crystal	space group	case	method	remark	result	experiment
CaS2C2O6F6	R-3, #148	-1.2% isotropic strain within the (0001) plane	PET-OMat-S+D3(BJ) (machine-learned potential)	-	energy relative to the unstrained structure 0.082 meV atom⁻¹; mean biaxial stress (tension positive) -0.110 GPa	-
MnTe	P6_3/mmc, #194	(0001)-plane biaxial strain: +2%, cell clamped out of plane	DFT (LDA)	-	average DOS within approximately ±0.2 eV of the Fermi level 0.483 states/eV per atom; mean magnitude of the group velocity on the Fermi surface 2.815 10⁵ m/s; maximum local spin moment 3.625 μ_B; energy relative to the unstrained structure 6.324 meV atom⁻¹; mean biaxial stress (tension positive) 2.346 GPa	unstrained MnTe (NiAs type, P63/mmc): ordered moment 5 μB (for Mn)
TlCu2InCl6	R-3, #148	-	PET-OMat-S (machine-learned potential)	-	compression modulus 19 GPa	-
La2P	I4/mmm, #139	-1.5% isotropic strain within the (001) plane	DFT-PBEsol	-	calculated band gap 0.00 eV	-
FeIr4In3	P4/mmm, #123	-	DFT-HSE06	-	calculated band gap 0.00 eV	-
Ag4ZnCdO8	F-43m, #216	-	DFT-r2SCAN	doubtful: the cells may be in different spin or electronic states, so their differences needn't come from the stated change	calculated band gap 0.00 eV	-
B3Sb2As	P3m1, #156	-	rSCAN	-	m_h* (harmonic average over directions) 0.206 m_e	-
Sr2Cr3As2O2	I4/mmm, #139	FM spin arrangement	MS1	-	magnetic moment per atom 0.99 μB per atom	-
BaSrTe2O8	P-3m1	-	SevenNet-0 (machine-learned potential)	-	heat of formation -1.72 eV per atom	-
CePd2Al3In5	Cm, #8	+1.5% isotropic strain within the (100) plane	DFT-r2SCAN	-	average DOS within approximately ±0.4 eV of the Fermi level 0.396 states/eV per atom; electron spin polarization in an energy window around E_F 35.08 %; maximum local spin moment 1.017 μ_B	-
Hf4Fe3Co	Pmmm, #47	-	SevenNet-l3i5 (machine-learned potential)	without LO-TO splitting	highest phonon wavenumber at q = 0 (without LO–TO splitting) 195 cm-1	-
CsNa2VO4	I-42m, #121	-	DFT-r2SCAN	-	average volume per atom 16.8 Å3/atom	-